First-principles data

r2SCAN+rVV10 run on rhombohedral Rb3Tl3PuBr8 [R-3m, no. 166] finished: atomic volume = 40 Å³/atom